Relaxed structures from a DFT study of these cases:
- an N vacancy with added 2 H near the interface of Si3N4 on the polar faces of GaN
- an N vacancy near the interface of Si3N4 on the polar faces of GaN

They can include metastable forms and reference structures, such as a clean host or a free molecule. Learned potentials proposed many of the starting structures, and made any amorphous part.

A periodic cell (Ga75H23N145Si50, charge +1), relaxed in r2SCAN:
293
Lattice="11.4786 0 0 -0.4415 11.4701 0 -0.2932 -0.2245 23.9293" pbc="T T T"
H 7.197 10.332 0.027
N 10.169 1.227 0.434
N 0.043 6.631 0.553
N 9.198 4.407 0.681
N 1.692 0.435 0.845
N 6.996 1.972 0.799
N 3.85 2.716 0.848
N 0.769 3.563 0.847
N 6.14 4.983 0.761
N 2.171 8.862 0.837
N 10.542 9.639 0.786
N 4.319 11.092 0.793
N 3.061 5.78 0.863
N 8.307 7.36 0.922
N 5.265 8.081 0.894
N 7.415 10.411 1.01
Ga 8.741 2.505 1.246
Ga 9.231 10.974 1.312
Ga 0.405 1.678 1.366
Ga 5.7 3.18 1.419
Ga 10.959 4.878 1.425
Ga 4.756 6.265 1.415
Ga 1.792 7.035 1.375
Ga 10.136 7.845 1.35
Ga 0.842 10.186 1.39
Ga 6.536 0.286 1.467
Ga 3.377 0.903 1.462
Ga 2.591 4.091 1.47
Ga 7.853 5.566 1.456
Ga 3.92 9.34 1.5
Ga 6.999 8.62 1.556
N 0.345 1.757 3.339
N 8.785 2.525 3.268
N 10.959 4.85 3.342
N 10.095 7.86 3.312
N 9.206 10.953 3.294
N 6.522 0.216 3.413
N 3.466 0.964 3.41
N 5.646 3.279 3.376
N 2.563 4.02 3.411
N 7.864 5.565 3.378
N 4.805 6.332 3.387
N 1.686 7.104 3.356
N 3.9 9.378 3.416
N 0.804 10.137 3.364
N 6.989 8.627 3.462
Ga 1.671 0.466 3.983
Ga 10.075 1.255 3.982
Ga 7.002 2.017 3.965
Ga 3.891 2.753 4.031
Ga 0.794 3.53 3.995
Ga 9.2 4.287 3.982
Ga 6.091 5.05 4.026
Ga 3.015 5.825 3.992
Ga -0.06 6.621 4.018
Ga 8.338 7.35 4.015
Ga 2.112 8.876 4.023
Ga 10.516 9.662 3.97
Ga 7.441 10.44 4.005
Ga 5.216 8.098 4.063
Ga 4.331 11.171 4.058
N 10.061 1.255 5.946
N 6.979 2.015 5.938
N 9.192 4.307 5.937
N 10.497 9.672 5.931
N 1.664 0.487 5.956
N 3.879 2.774 5.984
N 0.788 3.549 5.951
N 6.089 5.062 5.972
N 2.999 5.837 5.96
N -0.084 6.613 5.966
N 8.314 7.368 5.958
N 5.198 8.119 6.001
N 2.108 8.9 5.971
N 7.419 10.435 5.96
N 4.317 11.18 6.001
Ga 6.527 0.236 6.595
Ga 3.427 0.993 6.611
Ga 0.35 1.77 6.591
Ga 8.734 2.528 6.578
Ga 5.648 3.275 6.598
Ga 2.554 4.058 6.604
Ga 10.956 4.825 6.591
Ga 7.856 5.582 6.57
Ga 4.757 6.328 6.619
Ga 1.69 7.118 6.61
Ga 10.074 7.898 6.592
Ga 6.973 8.644 6.579
Ga 3.866 9.396 6.622
Ga 0.782 10.175 6.598
Ga 9.181 10.941 6.587
N 8.714 2.547 8.538
N 10.959 4.843 8.55
N 7.84 5.601 8.512
N 10.064 7.925 8.543
N 6.95 8.65 8.53
N 9.156 10.953 8.55
N 6.497 0.232 8.567
N 3.42 1.003 8.568
N 0.341 1.79 8.558
N 5.633 3.276 8.558
N 2.549 4.068 8.571
N 4.749 6.324 8.574
N 1.687 7.14 8.561
N 3.848 9.391 8.568
N 0.77 10.187 8.564
Ga 10.048 1.276 9.144
Ga 9.174 4.35 9.128
Ga 8.293 7.385 9.133
Ga 1.655 0.497 9.201
Ga 6.955 2.014 9.179
Ga 3.86 2.787 9.21
Ga 0.799 3.566 9.222
Ga 6.091 5.056 9.176
Ga 2.973 5.851 9.236
Ga -0.081 6.651 9.157
Ga 5.183 8.12 9.173
Ga 10.491 9.707 9.215
Ga 7.384 10.423 9.157
Ga 4.271 11.166 9.192
Ga 2.085 8.922 9.251
N 1.639 0.528 11.142
N 10.017 1.297 11.095
N 9.175 4.394 11.061
N 6.104 5.016 11.138
N -0.082 6.702 11.09
N 8.297 7.408 11.059
N 5.183 8.089 11.114
N 7.339 10.425 11.143
N 6.957 1.989 11.178
N 3.854 2.791 11.176
N 0.794 3.595 11.229
N 2.951 5.871 11.2
N 2.046 8.959 11.22
N 10.439 9.775 11.212
N 4.227 11.115 11.15
Ga 6.415 0.202 11.673
Ga 8.743 2.618 11.67
Ga 10.942 4.932 11.654
Ga 7.837 5.652 11.744
Ga 10.049 7.947 11.728
Ga 6.943 8.608 11.722
Ga 9.057 11.036 11.701
Ga 3.397 0.992 11.803
Ga 0.308 1.783 11.768
Ga 5.621 3.244 11.771
Ga 4.757 6.292 11.753
Ga 2.571 4.098 11.931
Ga 1.645 7.176 11.881
Ga 3.841 9.282 11.867
Ga 0.733 10.274 11.949
H 0.191 1.578 13.322
H 3.522 1.002 13.405
N 8.953 2.975 13.526
N 5.989 -0.007 13.627
N 10.837 5.242 13.616
N 5.03 6.107 13.643
N 9.985 7.887 13.65
N 6.952 8.317 13.624
N 8.119 5.795 13.668
H 4.854 10.704 13.678
N 2.963 4.216 13.823
N 1.365 7.38 13.81
N 3.982 8.704 13.792
N 8.935 0.016 13.865
N 5.562 3.108 13.877
H 0.053 4.6 14.015
H 6.544 3.344 14.068
Si 9.188 4.584 14.101
Si 8.384 7.447 14.163
Si 5.4 7.687 14.214
H 9.272 10.94 14.226
H 0.409 2.706 14.345
Si -0.213 6.902 14.292
Si 4.566 4.647 14.352
Si 0.978 10.36 14.454
H 1.651 1.277 14.556
Si 8.821 1.718 14.646
Si 5.522 1.392 14.746
Si 2.47 8.454 14.691
Si 6.944 11.152 14.67
N 7.241 1.361 15.224
N 0.603 3.285 15.167
N 1.581 0.577 15.286
Si 2.24 3.789 15.302
H 10.167 9.741 15.42
N -0.521 10.367 15.58
N 10.128 1.711 15.799
N 3.378 2.469 15.847
N 9.251 4.232 15.756
N 5.72 7.62 15.929
N 8.543 7.898 15.876
N 4.704 0.32 16.016
N -0.348 6.755 16.028
N 6.658 10.147 15.968
N 4.679 4.69 16.079
Si -0.124 0.628 16.166
Si 10.664 3.352 16.176
Si 3.006 0.838 16.442
H 9.111 5 16.403
N 1.996 5.177 16.395
N 2.834 8.039 16.36
Si 7.076 8.541 16.47
Si 9.891 7.573 16.922
Si 4.499 3.201 16.98
Si 4.445 7.859 16.992
Si 5.361 10.786 17.011
H 6.479 2.054 17.124
Si 3.493 5.327 17.216
Si 0.55 5.696 17.154
N 1.73 10.442 17.212
Si 0.086 10.165 17.366
N -0.367 4.146 17.603
N 5.708 2.299 17.744
Si 2.693 9.218 17.749
N 4.43 9.481 17.675
N -0.137 0.243 17.847
H 6.876 6.015 17.837
N 10.585 8.906 17.894
N 2.45 1.393 17.954
N 9.455 6.428 18.098
N 4.161 6.593 18.138
N 6.94 0.092 18.21
N 3.509 3.936 18.187
N 7.175 8.722 18.177
H 2.092 0.638 18.518
H 8.768 2.084 18.647
N 0.679 6.669 18.605
Si 7.985 5.959 18.802
Si 7.448 10.314 18.905
N 9.701 2.15 19.046
Si 2.67 2.729 18.972
Si 10.105 3.84 19.048
Si 5.963 1.228 19.181
N 8.399 4.38 19.327
Si 10.421 0.639 19.363
Si 10.632 6.47 19.384
N 2.194 8.78 19.409
N 9.072 10.616 19.448
Si 10.22 9.264 19.595
Si 6.56 8.085 19.744
Si 4.339 6.218 19.863
N 5.016 -0.106 19.963
N 1.322 3.004 20.009
Si 1.671 7.205 19.97
N 3.854 2.258 20.104
N 10.961 4.929 20.081
N 5.481 4.847 20.174
N 2.624 5.801 20.31
N 7.56 6.819 20.258
N 9.955 7.758 20.288
N 4.957 7.875 20.305
N 6.702 9.717 20.334
N 6.45 2.43 20.384
Si 7.154 4.007 20.441
N 2.189 0.285 20.537
Si 1.156 4.623 20.649
N 0.042 9.871 20.572
Si 1.784 10.024 20.621
Si 3.821 0.712 20.813
Si 4.938 3.318 20.764
Si 4.833 9.695 20.832
N 11.024 0.908 21.099
Si 1.164 1.563 21.081
H -0.34 10.673 21.091
Si 8.759 7.356 21.466
H 0.202 8.191 21.509
N 0.741 7.328 21.567
N 3.194 9.85 21.711
Si 7.315 10.066 21.936
N 8.403 0.264 22.116
N 7.394 4.283 22.174
N 0.799 4.808 22.346
N 8.272 8.725 22.323
H 7.591 0.812 22.425
N 4.542 3.612 22.411
N 9.589 6.009 22.355
N 5.582 10.13 22.42
N 4.122 0.926 22.483
Si 9.83 1.241 22.49
N 10.147 3.012 22.511
H 5.517 6.101 22.547
N 1.698 2.272 22.56
Si -0.131 6.219 22.673
Si 8.996 4.382 22.837
Si 5.809 4.708 22.941
Si 4.098 10.816 22.981
Si 3.454 2.388 23.061
Si 0.401 3.329 23.059
H 1.939 8.635 23.745
H 10.173 9.393 23.694
H 7.963 7.294 23.84
H 5.005 7.909 23.803

A periodic cell (Ga75H23N145Si50, charge +1), relaxed in r2SCAN:
293
Lattice="11.4786 0 0 -0.4415 11.4701 0 -0.2932 -0.2245 23.9293" pbc="T T T"
H 7.19 10.322 0.027
N 10.162 1.22 0.44
N 0.035 6.616 0.549
N 9.187 4.393 0.689
N 1.684 0.428 0.841
N 6.989 1.964 0.793
N 3.838 2.709 0.843
N 0.762 3.554 0.839
N 6.127 4.976 0.758
N 2.164 8.855 0.831
N 10.535 9.628 0.778
N 4.308 11.091 0.796
N 3.055 5.775 0.858
N 8.299 7.35 0.922
N 5.259 8.076 0.889
N 7.409 10.403 1.01
Ga 8.735 2.493 1.246
Ga 10.129 7.834 1.341
Ga 9.225 10.966 1.304
Ga 0.398 1.671 1.36
Ga 5.69 3.171 1.409
Ga 10.951 4.867 1.419
Ga 4.748 6.26 1.409
Ga 1.784 7.028 1.365
Ga 0.836 10.178 1.38
Ga 6.528 0.279 1.46
Ga 3.369 0.898 1.458
Ga 2.581 4.086 1.46
Ga 7.842 5.555 1.452
Ga 3.913 9.335 1.493
Ga 6.993 8.612 1.551
N 0.343 1.752 3.333
N 8.782 2.517 3.264
N 10.956 4.842 3.337
N 1.683 7.098 3.349
N 10.093 7.852 3.305
N 9.205 10.945 3.286
N 6.522 0.211 3.406
N 3.463 0.96 3.406
N 5.644 3.273 3.367
N 2.56 4.016 3.403
N 7.862 5.557 3.374
N 4.803 6.327 3.382
N 3.898 9.372 3.411
N 0.802 10.13 3.356
N 6.988 8.62 3.457
Ga 1.668 0.461 3.973
Ga 10.074 1.248 3.972
Ga 7 2.011 3.957
Ga 3.89 2.749 4.019
Ga 0.792 3.523 3.986
Ga 9.198 4.279 3.975
Ga 6.09 5.043 4.017
Ga 3.014 5.819 3.981
Ga -0.062 6.613 4.007
Ga 8.335 7.343 4.006
Ga 2.11 8.871 4.012
Ga 10.514 9.655 3.959
Ga 7.441 10.435 3.995
Ga 4.332 11.167 4.048
Ga 5.217 8.092 4.054
N 1.666 0.483 5.946
N 10.064 1.25 5.934
N 6.985 2.013 5.93
N 0.792 3.543 5.942
N 9.195 4.301 5.931
N 10.5 9.666 5.921
N 7.424 10.431 5.948
N 3.884 2.773 5.97
N 6.094 5.057 5.964
N 3.005 5.832 5.953
N -0.082 6.606 5.958
N 8.316 7.362 5.951
N 5.205 8.116 5.993
N 2.112 8.896 5.964
N 4.323 11.179 5.991
Ga 6.538 0.233 6.584
Ga 3.431 0.994 6.591
Ga 0.349 1.765 6.581
Ga 8.74 2.52 6.573
Ga 5.653 3.27 6.589
Ga 2.558 4.05 6.589
Ga 10.959 4.815 6.58
Ga 7.862 5.575 6.561
Ga 4.766 6.325 6.604
Ga 1.693 7.111 6.589
Ga 10.076 7.893 6.577
Ga 6.981 8.645 6.571
Ga 3.875 9.395 6.602
Ga 0.783 10.173 6.584
Ga 9.184 10.939 6.574
N 6.517 0.232 8.55
N 3.43 1.011 8.542
N 0.344 1.786 8.545
N 8.73 2.538 8.531
N 5.642 3.276 8.548
N 10.967 4.833 8.541
N 7.851 5.594 8.506
N 1.692 7.131 8.548
N 10.069 7.918 8.529
N 6.963 8.653 8.525
N 9.165 10.953 8.53
N 2.555 4.06 8.557
N 4.765 6.327 8.564
N 3.864 9.395 8.552
N 0.774 10.185 8.556
Ga 9.182 4.335 9.123
Ga -0.084 6.638 9.126
Ga 8.299 7.379 9.121
Ga 1.67 0.508 9.176
Ga 10.058 1.263 9.157
Ga 6.968 2.013 9.176
Ga 3.873 2.786 9.205
Ga 0.807 3.555 9.217
Ga 6.104 5.051 9.166
Ga 2.991 5.838 9.196
Ga 5.201 8.124 9.152
Ga 2.101 8.919 9.192
Ga 10.481 9.706 9.196
Ga 7.404 10.431 9.167
Ga 4.291 11.185 9.158
N 8.306 7.399 11.049
N 1.664 0.533 11.11
N 10.037 1.277 11.102
N 9.187 4.381 11.058
N 6.114 5.026 11.133
N -0.077 6.686 11.072
N 5.194 8.105 11.111
N 7.375 10.427 11.141
N 4.244 11.149 11.1
N 6.972 1.999 11.153
N 3.869 2.8 11.173
N 0.811 3.584 11.223
N 2.975 5.864 11.166
N 2.082 8.945 11.195
N 10.438 9.761 11.188
Ga 10.951 4.906 11.648
Ga 6.44 0.2 11.711
Ga 8.758 2.595 11.677
Ga 7.856 5.643 11.735
Ga 4.778 6.302 11.722
Ga 1.661 7.158 11.731
Ga 10.053 7.938 11.706
Ga 6.969 8.624 11.709
Ga 3.414 0.996 11.822
Ga 0.324 1.766 11.803
Ga 5.643 3.244 11.77
Ga 3.885 9.361 11.757
Ga 0.745 10.264 11.784
Ga 9.077 11.035 11.805
Ga 2.586 4.088 11.915
H 0.253 1.537 13.34
H 3.528 1.018 13.393
H 0.722 10.35 13.397
N 8.996 2.936 13.532
N 6.116 0.023 13.559
N 10.853 5.208 13.615
N 4.981 6.163 13.629
N 10.019 7.836 13.624
N 6.99 8.293 13.608
N 8.124 5.769 13.661
N 2.927 4.377 13.821
N 1.475 7.19 13.828
N 4.025 8.793 13.844
N 9.055 -0.049 13.894
N 5.583 3.147 13.879
H 0.032 4.524 14.026
H 1.977 6.291 14.007
H 6.557 3.418 14.069
Si 9.184 4.544 14.101
Si 8.411 7.422 14.166
Si 5.497 7.653 14.238
H 4.317 9.731 14.173
Si -0.273 6.836 14.319
H 0.515 2.604 14.424
Si 4.567 4.684 14.373
H 9.357 10.893 14.397
Si 5.697 1.346 14.633
Si 6.994 11.148 14.609
Si 8.917 1.672 14.677
Si 2.462 8.44 14.775
N 0.614 3.321 15.151
N 7.343 1.358 15.28
Si 2.216 3.859 15.292
Si 1.078 10.322 15.276
N 1.673 0.584 15.417
N 10.822 10.442 15.66
N 10.214 1.717 15.832
N 3.411 2.686 15.813
N 9.269 4.232 15.755
N 4.733 0.428 15.919
N 5.738 7.634 15.939
N 8.508 7.846 15.87
N 6.636 10.158 15.933
N -0.367 6.766 16.045
N 4.716 4.817 16.097
Si 0.012 0.645 16.172
Si 10.683 3.35 16.179
Si 3.085 1.108 16.253
N 2.884 7.907 16.347
H 9.106 4.993 16.404
N 1.974 5.223 16.403
Si 7.086 8.577 16.465
Si 9.823 7.56 16.938
Si 4.558 3.311 16.979
Si 4.477 7.874 17.016
Si 5.332 10.838 16.952
H 6.483 2.072 17.108
N 1.386 9.975 17.055
Si 3.472 5.376 17.232
Si 0.522 5.698 17.185
Si -0.277 10.119 17.337
N -0.365 4.149 17.611
N 4.32 9.54 17.58
N 5.72 2.344 17.73
Si 2.596 9.108 17.749
H 6.851 5.998 17.844
N -0.12 0.256 17.939
N 2.59 1.324 17.882
N 10.341 8.865 17.977
N 9.431 6.382 18.104
N 6.887 0.1 18.198
N 3.503 3.957 18.184
N 4.162 6.623 18.174
N 7.122 8.741 18.174
H 2.093 0.555 18.306
N 0.647 6.7 18.614
H 8.741 2.093 18.696
Si 7.957 5.941 18.813
Si 2.698 2.678 18.925
Si 7.406 10.336 18.91
N 9.681 2.158 19.077
Si 10.09 3.838 19.052
Si 5.913 1.243 19.176
Si 10.407 0.642 19.375
N 8.385 4.375 19.352
Si 10.601 6.466 19.396
N 2.18 8.774 19.438
N 9.02 10.637 19.505
Si 10.14 9.254 19.675
Si 6.54 8.092 19.75
Si 4.328 6.221 19.889
N 4.999 -0.128 19.969
N 1.349 2.978 19.975
Si 1.641 7.202 19.998
N 3.886 2.227 20.065
N 10.964 4.921 20.077
N 5.466 4.844 20.188
N 2.605 5.798 20.305
N 7.53 6.817 20.258
N 9.93 7.725 20.339
N 4.938 7.883 20.323
N 6.676 9.72 20.341
N 6.439 2.422 20.392
N 2.17 0.275 20.512
Si 7.144 3.989 20.456
Si 1.159 4.598 20.631
N 0.001 9.848 20.628
Si 1.749 10.018 20.642
Si 3.802 0.691 20.804
Si 4.927 3.31 20.764
Si 4.811 9.694 20.843
N 11.012 0.904 21.116
Si 1.153 1.552 21.061
H -0.359 10.683 21.113
Si 8.722 7.329 21.489
H 0.196 8.189 21.542
N 0.73 7.321 21.588
N 3.165 9.847 21.729
Si 7.292 10.061 21.941
N 8.388 0.252 22.144
N 7.374 4.271 22.187
N 0.791 4.79 22.332
N 8.234 8.707 22.332
N 4.516 3.606 22.407
N 9.568 5.983 22.367
N 5.56 10.126 22.431
H 7.585 0.794 22.487
N 4.098 0.921 22.476
Si 9.821 1.23 22.492
N 1.684 2.263 22.545
N 10.129 3.002 22.517
H 5.495 6.095 22.551
Si -0.146 6.197 22.667
Si 8.979 4.363 22.846
Si 5.788 4.7 22.938
Si 0.387 3.316 23.049
Si 4.077 10.814 22.983
Si 3.433 2.38 23.055
H 1.935 8.628 23.738
H 10.171 9.385 23.686
H 7.95 7.289 23.841
H 5.001 7.908 23.798

A periodic cell (Ga75H23N145Si50, charge +1), relaxed in r2SCAN:
293
Lattice="11.4786 0 0 -0.4415 11.4701 0 -0.2932 -0.2245 23.9293" pbc="T T T"
H 7.195 10.32 0.028
N 10.164 1.22 0.443
N 0.038 6.618 0.548
N 9.189 4.394 0.69
N 1.686 0.428 0.839
N 6.991 1.964 0.793
N 3.841 2.708 0.845
N 0.765 3.555 0.84
N 6.13 4.975 0.76
N 2.167 8.855 0.831
N 10.537 9.629 0.779
N 4.309 11.089 0.796
N 3.057 5.774 0.855
N 8.301 7.35 0.922
N 5.261 8.075 0.89
N 7.411 10.403 1.011
Ga 8.735 2.495 1.251
Ga 10.132 7.834 1.343
Ga 9.227 10.964 1.31
Ga 0.402 1.671 1.364
Ga 5.693 3.17 1.413
Ga 10.954 4.867 1.421
Ga 4.75 6.259 1.411
Ga 1.787 7.027 1.367
Ga 0.838 10.179 1.382
Ga 6.531 0.279 1.462
Ga 3.37 0.897 1.461
Ga 2.585 4.086 1.463
Ga 7.845 5.556 1.455
Ga 3.915 9.333 1.495
Ga 6.995 8.611 1.554
N 0.345 1.75 3.335
N 8.784 2.516 3.266
N 10.958 4.841 3.338
N 1.685 7.096 3.349
N 10.095 7.851 3.305
N 9.207 10.944 3.288
N 6.523 0.209 3.407
N 3.464 0.958 3.407
N 5.646 3.271 3.369
N 2.562 4.014 3.404
N 7.864 5.556 3.376
N 4.805 6.325 3.382
N 3.901 9.37 3.411
N 0.804 10.129 3.357
N 6.989 8.619 3.458
Ga 1.669 0.459 3.978
Ga 10.076 1.246 3.976
Ga 7.002 2.009 3.961
Ga 3.891 2.748 4.022
Ga 0.794 3.523 3.989
Ga 9.2 4.279 3.979
Ga 6.091 5.042 4.021
Ga 3.016 5.818 3.984
Ga -0.06 6.612 4.009
Ga 8.338 7.342 4.01
Ga 2.112 8.869 4.014
Ga 10.516 9.653 3.962
Ga 7.442 10.433 3.999
Ga 5.218 8.09 4.057
Ga 4.333 11.164 4.05
N 1.667 0.48 5.949
N 10.065 1.247 5.936
N 6.986 2.01 5.932
N 0.793 3.542 5.944
N 9.197 4.298 5.933
N 10.501 9.663 5.923
N 3.885 2.771 5.972
N 6.094 5.055 5.966
N 3.005 5.829 5.952
N -0.081 6.604 5.957
N 8.318 7.36 5.952
N 5.206 8.113 5.994
N 2.114 8.893 5.963
N 7.426 10.428 5.95
N 4.325 11.175 5.992
Ga 6.538 0.23 6.588
Ga 3.433 0.99 6.593
Ga 0.351 1.763 6.584
Ga 8.742 2.518 6.577
Ga 5.654 3.268 6.591
Ga 2.559 4.05 6.595
Ga 10.96 4.815 6.584
Ga 7.862 5.572 6.564
Ga 4.764 6.322 6.609
Ga 1.693 7.108 6.592
Ga 10.077 7.889 6.582
Ga 6.981 8.641 6.575
Ga 3.875 9.391 6.606
Ga 0.785 10.167 6.587
Ga 9.186 10.935 6.579
N 3.432 1.005 8.544
N 0.346 1.784 8.548
N 8.731 2.534 8.534
N 5.643 3.271 8.548
N 10.968 4.833 8.543
N 7.85 5.59 8.506
N 1.693 7.128 8.543
N 10.07 7.914 8.532
N 6.962 8.649 8.526
N 9.166 10.948 8.536
N 6.517 0.227 8.553
N 2.557 4.06 8.561
N 4.761 6.322 8.567
N 3.864 9.389 8.553
N 0.776 10.177 8.556
Ga 9.183 4.336 9.125
Ga -0.077 6.64 9.142
Ga 8.3 7.376 9.124
Ga 1.67 0.499 9.168
Ga 10.058 1.26 9.157
Ga 6.969 2.009 9.177
Ga 3.873 2.784 9.204
Ga 0.808 3.557 9.217
Ga 6.102 5.048 9.167
Ga 2.984 5.841 9.214
Ga 5.2 8.118 9.157
Ga 2.102 8.906 9.206
Ga 10.484 9.698 9.2
Ga 7.403 10.425 9.17
Ga 4.291 11.176 9.161
N 8.302 7.395 11.048
N 1.661 0.521 11.104
N 10.04 1.274 11.108
N 9.186 4.379 11.057
N 6.111 5.018 11.132
N -0.072 6.689 11.075
N 5.192 8.098 11.113
N 7.373 10.421 11.145
N 4.245 11.14 11.106
N 6.975 1.993 11.155
N 3.87 2.792 11.171
N 0.809 3.584 11.225
N 2.966 5.866 11.176
N 2.083 8.932 11.193
N 10.443 9.756 11.195
Ga 6.44 0.194 11.712
Ga 8.759 2.597 11.675
Ga 10.951 4.917 11.65
Ga 7.85 5.64 11.734
Ga 4.767 6.293 11.724
Ga 10.052 7.929 11.719
Ga 6.964 8.614 11.714
Ga 3.414 0.99 11.797
Ga 0.33 1.767 11.77
Ga 5.644 3.238 11.764
Ga 1.653 7.151 11.845
Ga 3.877 9.345 11.767
Ga 0.756 10.241 11.775
Ga 9.079 11.025 11.795
Ga 2.587 4.096 11.92
H 0.296 1.543 13.329
H 3.476 0.997 13.38
H 0.752 10.411 13.416
N 9.009 2.937 13.531
N 6.114 0.03 13.565
N 10.838 5.23 13.608
N 4.987 6.138 13.627
N 9.981 7.842 13.626
N 6.971 8.288 13.613
N 8.105 5.759 13.661
N 2.964 4.274 13.809
N 1.376 7.325 13.784
N 3.998 8.757 13.844
N 9.051 -0.046 13.892
N 5.601 3.13 13.889
H 0.046 4.578 14.006
H 6.575 3.406 14.07
Si 9.193 4.558 14.093
Si 8.397 7.414 14.163
Si 5.478 7.638 14.233
H 4.266 9.685 14.21
Si -0.227 6.887 14.287
H 0.451 2.688 14.369
Si 4.568 4.662 14.364
H 9.349 10.887 14.382
H 1.704 1.063 14.48
Si 5.718 1.354 14.637
Si 6.992 11.137 14.608
Si 8.904 1.677 14.664
Si 2.406 8.338 14.733
N 0.612 3.32 15.156
Si 1.091 10.263 15.243
N 7.349 1.35 15.291
Si 2.218 3.875 15.283
N 1.717 0.597 15.388
N 10.848 10.46 15.678
N 10.19 1.734 15.837
N 3.4 2.671 15.841
N 9.263 4.243 15.751
N 4.759 0.421 15.939
N 5.726 7.629 15.937
N 8.502 7.836 15.874
N 6.647 10.15 15.937
N -0.36 6.78 16.034
N 4.711 4.807 16.093
Si -0.091 0.636 16.238
Si 10.678 3.373 16.177
Si 3.164 1.099 16.323
H 9.104 5.012 16.391
N 1.976 5.214 16.41
N 2.856 7.921 16.357
Si 7.081 8.562 16.464
Si 9.834 7.56 16.924
Si 4.564 3.316 16.986
Si 4.461 7.868 17.006
N 1.441 10.088 17.043
Si 5.356 10.823 16.963
H 6.484 2.068 17.108
Si 3.47 5.374 17.231
Si 0.524 5.715 17.167
Si -0.228 10.123 17.355
N -0.366 4.155 17.611
N 4.332 9.535 17.58
N 5.723 2.341 17.734
Si 2.607 9.128 17.727
H 6.853 6.004 17.842
N 2.584 1.31 17.904
N -0.127 0.26 17.955
N 10.382 8.868 17.972
N 9.435 6.393 18.102
N 6.901 0.099 18.203
N 3.509 3.957 18.192
N 4.164 6.619 18.17
N 7.125 8.739 18.175
H 2.166 0.527 18.381
N 0.65 6.698 18.612
H 8.749 2.093 18.678
Si 7.961 5.947 18.808
Si 2.699 2.687 18.936
Si 7.413 10.329 18.912
N 9.679 2.16 19.082
Si 10.09 3.843 19.05
Si 5.928 1.242 19.179
N 8.385 4.379 19.345
Si 10.396 0.648 19.409
Si 10.604 6.469 19.392
N 2.17 8.787 19.414
N 9.026 10.633 19.504
Si 6.54 8.09 19.75
Si 10.149 9.253 19.671
Si 4.329 6.221 19.885
N 5.003 -0.122 19.965
N 1.343 2.981 19.975
Si 1.644 7.208 19.985
N 3.878 2.233 20.077
N 10.962 4.924 20.077
N 5.468 4.845 20.187
N 2.607 5.804 20.303
N 7.533 6.817 20.258
N 9.932 7.728 20.335
N 4.938 7.884 20.32
N 6.679 9.719 20.341
N 6.441 2.425 20.392
N 2.172 0.277 20.512
Si 7.145 3.996 20.454
Si 1.157 4.605 20.63
N 0.007 9.853 20.621
Si 1.753 10.02 20.636
Si 3.806 0.693 20.808
Si 4.929 3.311 20.767
Si 4.815 9.694 20.841
N 11.014 0.906 21.125
Si 1.156 1.557 21.065
H -0.356 10.677 21.121
Si 8.725 7.33 21.488
H 0.196 8.19 21.537
N 0.733 7.324 21.58
N 3.169 9.849 21.719
Si 7.295 10.061 21.942
N 8.39 0.254 22.143
N 7.378 4.274 22.186
N 0.793 4.793 22.331
N 8.238 8.709 22.331
N 4.522 3.606 22.41
N 9.571 5.987 22.366
N 5.561 10.127 22.429
H 7.585 0.795 22.484
N 4.101 0.92 22.478
Si 9.82 1.233 22.506
N 1.689 2.266 22.545
N 10.133 3.004 22.518
H 5.499 6.095 22.552
Si -0.142 6.201 22.666
Si 8.983 4.366 22.847
Si 5.793 4.701 22.942
Si 4.079 10.813 22.984
Si 3.439 2.381 23.058
Si 0.391 3.32 23.051
H 1.936 8.627 23.739
H 10.172 9.386 23.687
H 7.952 7.287 23.842
H 5.003 7.905 23.799
